Calculated properties

Task: estimate the HSE06 on r2SCAN geometries result for an In atom (neighbours O at 2.06, 2.10, 2.13, 2.18 and 2.23 Å; H at 2.30 Å; nearest metal Ga at 2.90 Å; 2.3 Å from the defect) at interstitial H (charge 0; as H on metal; nearest metals In at 2.3 Å, In at 2.5 Å, In at 2.6 Å, Ga at 2.7 Å and In at 2.8 Å) in underdense amorphous InGaZnO4 of density 4.75 g/cm³ (remark: a learned potential made the glass; the structure isn't a minimum in HSE06; this method's Ga and In couplings were 30 to 70% too small in two measured radicals; the isotropic part lacks core polarization; this form is never the stable one in HSE06).
Answer: isotropic ¹¹⁵In hyperfine coupling -199 MHz, principal ¹¹⁵In hyperfine value (smallest in size) -184 MHz, principal ¹¹⁵In hyperfine value (middle in size) -205 MHz and principal ¹¹⁵In hyperfine value (largest in size) -208 MHz